First-principles data

aqueous-phase Si–Cl bond cleavage by H2O in a SiH(SiH3)2–Cl cluster representing silicon after halogen etching, direct mechanism in pure water, no adduct, 3 extra explicit H2O, alternative to the lowest-energy path found by ωB97M-V/SMD//B3LYP-D4 (remark: this method missed its lab check) -> Δ‡G at 25 °C (greatest increase from the reactants or any preceding local minimum) 34.9 kJ/mol
4H-SiC (space group P63mc), As–F defect pair (As_Si–F_C), lowest-energy structure taken separately for each charge by HSE (remark: not checked against measurements) -> relaxation volume ΔV_rel of the +1 charge state, Fermi energy at the valence band edge 8.7 Å3, charge-state +1 relaxation volume, Fermi level pinned to the conduction band edge 9.1 Å3, dE_f/dε_∥ ((001) biaxial strain, tension positive, charge state +1, EF = E_VBM) -284 meV/%, lowest slope of formation energy vs. tensile strain among defect orientations, uniaxial stress along [100], charge +1, Fermi level at the valence band maximum -136 meV/%, max ∂E_form/∂ε for [100] uniaxial stress, tension positive, maximum taken over orientations, charge state q = +1, εF = VBM -93 meV/%
heavily indium-doped 3C-SiC (F-43m, doping concentration 1.5×10²¹ cm⁻³, 3.12% Si-site substitution), neutral dopants in a periodic supercell, undoped r2SCAN lattice parameters by r²SCAN (remark: not checked against measurements) -> mean linear eigenstrain of the cell 0.528 %, dopant lattice expansion coefficient β = (Δa/a)/N 3.49 Å3, calculated band gap change due to dopant-induced lattice strain alone 0.010 eV
B/P co-doped amorphous silica (3 B and 2 P per 14 Si, Si28B6P4O75 supercell), reaction P-O + NH3 → P-NH2 + H-O of one molecule with one P-O bond, at one 1.56 Å bond picked for a low transition state, with the attacked P bonded to 4 O, and the leaving O to 1 B and 1 P at an angle of 110° to the bond, with the molecule beside it, before it reacts by r2SCAN+rVV10 (remark: the glass is a bond-switching model; other bonds change too) -> leaving-group distance d(P–O_lg) at the attacked P 1.56 Å, P(attacked)–N(molecule) distance 1.99 Å, N–H distance (N from the molecule, H the transferred atom) 1.02 Å, d(O_leaving–H_transferred) 2.40 Å
hydroxylated m-HfO2(-111) slab with 2.3 singly coordinated and 2.3 bridge-bonded OH groups per nm² of surface, C atom (in C6H18HfN3O3; bonded to 3 H and N; one of 5 alike) of the adsorbed product of the step O-Hf(NMe2)3* + O3 → O-Hf(NMe2)2(NMeCH2-OOOH)* (earlier: Hf(NMe2)4 binds at O-H and loses NMe2 as HNMe2), surface coverage 0.76 nm⁻² by r2SCAN ΔSCF on r2SCAN+rVV10 geometries (remark: its lab check passed, but had no case like this; the product may have lower forms) -> C 1s core ionization energy (relative to the vacuum level of the surface with no adsorbate, calibrated using one experimental peak) 290.22 eV
amorphous In-Ga oxide (In:Ga = 2:1), O atom (bonded to 2 In and 1 Ga; 2.86 Å from the defect) at interstitial H (charge -1; as H on metal; nearest metals Ga at 1.8 Å, In at 1.8 Å, In at 2.9 Å, Ga at 3.0 Å and Ga at 3.3 Å) by LAK on r2SCAN geometries (remark: such values missed their lab check; a learned potential made the glass; usually not the lowest form at this charge) -> ¹⁷O QCC (C_Q) 4.39 MHz
gaseous GeMe3(O2CH), name: (formato)trimethylgermane by B2GP-PLYP-D3(BJ)//ωB97X-D3(BJ) (remark: not checked against measurements) -> IE_v 10.38 eV, AIE 9.14 eV
gas-phase reaction SiH3(nBu) → SiH3 + nBu by a collision-limit estimate on CCSD(T)//PBE0-D3(BJ) (remark: not checked against measurements) -> upper bound on log10(k∞/s⁻¹) at 200 °C -19.8, upper bound on log10(k∞/s⁻¹) at 300 °C -13.0, upper bound on log10(k∞/s⁻¹) at 400 °C -8.2